compound & space group & method & K$_{0}$ [GPa] \\
\hline
ordered Zr$_{0.25}$Ti$_{0.75}$N & Pm$\bar{3}$m & r2SCAN+rVV10 & 286 \\
yttrium aluminum nitride (Y$_{3}$AlN) & Pm$\bar{3}$m & DFT-PBEsol & 95 \\
titanium boride (Ti$_{3}$B$_{2}$) & P4/mbm & DFT-PBEsol & 190 \\
Zr4TiSiSb2 & I4/mcm & r2SCAN+rVV10 & 130 \\